Computed values

(10-10)-oriented MoRh2Ti3 surface (space group P-3m1), 7.5 Å slab by GAM => density of states within about 0.2 eV of the Fermi level 0.794 states/eV per atom
(0 0 1)-oriented Ag2Pd5 surface (space group C2/c), 3.6 Å slab by HSE06 => density of states within about 0.2 eV of the Fermi level 0.711 states/eV per atom
(0 1 0)-oriented IrTiZn2 surface (space group P2_1/m), 8.5 Å slab by LDA => density of states within about 0.2 eV of the Fermi level 0.648 states/eV per atom
AlIn5 (space group Cmmm) by r2SCAN+SOC (remark: doubtful) => density of states within about 0.2 eV of the Fermi level 0.344 states/eV per atom
IrZnGa (space group P-62m), (10-10) surface, 14.4 Å film by HSE06 => density of states within about 0.2 eV of the Fermi level 0.319 states/eV per atom
(11-20)-oriented CoNi2Pd surface (space group P3m1), 7.7 Å slab by HISS => density of states within about 0.2 eV of the Fermi level 0.249 states/eV per atom, spin polarisation near the Fermi level -20.96 %
(1 0 0)-oriented TeTi5 surface (space group Cmmm), 8.1 Å slab by HSE06 => density of states within about 0.2 eV of the Fermi level 0.838 states/eV per atom
(11-20)-oriented C2MnY surface (space group P6_3/mmc), 5.0 Å slab by HSE06 (remark: doubtful: the cells may differ in a second way, such as a distortion that only some of them made, so their differences needn't come from the stated change) => density of states within about 0.2 eV of the Fermi level 0.163 states/eV per atom, spin polarisation near the Fermi level -37.44 %